Simulation summary

IrSb2Zr6 in P31m, No. 157, point defect Va_Zr (q = 0) (13-fold site), 27-atom simulation cell, with respect to the elemental phases / PET-OMat-S (machine-learned potential) / defect formation enthalpy ΔHf 2.47 eV
AgPt12Zn3 in P4/mmm, No. 123, point defect Va_Pt (q = 0) (site 3 of 5), 32-atom simulation cell, with respect to the elemental phases / r²SCAN+rVV10 / defect formation enthalpy ΔHf 1.44 eV